Computed values

1. bare Pd(111) facet, reaction TiCl4 → TiCl3* + Cl* (dissociative adsorption), 1.05 nm² supercell: r2SCAN+rVV10 (remark: r2SCAN+rVV10's magnetism here may be an artefact) Ti-Cl distance at the transition state (a bond that the reaction breaks) 2.85 Å, lower bound on the transition state's imaginary frequency 85 cm-1